Calculated properties

PBEsol ΔSCF on HSE06 geometries run on Al2O3 on In0.5Ga0.5As(001) (As-term.), As atom (bonded to 1 Al at 2.43 Å, 1 Ga at 2.43 Å and 1 In at 2.61 Å; 1.0 Å into the In0.5Ga0.5As from the interface) in a stack (remark: atoms' shifts narrowly missed their lab check; one small model of the interface; the alloy is an ordered stand-in) finished: As 3d chemical shift from the average binding energy in the bulk-like region of the In0.5Ga0.5As = -0.67 eV, initial-state shift ΔEB of the As 3d level relative to its mean in the interior of the In0.5Ga0.5As = -0.79 eV, As 3d binding-energy shift due to final-state effects (reference: average line inside the In0.5Ga0.5As) = 0.12 eV